Task: estimate the HSE06 on r²SCAN geometries result for an O atom (bonded to 2 In, 1 Ga and 1 Zn; 3.15 Å from the defect) at an O vacancy holding two H (charge +2; as one H on metal and a hydroxyl; the missing O was bonded to 3 In and 1 Ga; nearest metals In at 2.1 Å, In at 2.2 Å, Ga at 2.3 Å, In at 2.4 Å and Ga at 3.4 Å) in a-InGaZnO4 (remark: such values missed their lab check; a learned potential made the glass).
Answer: NQCC C_Q for ¹⁷O -1.61 MHz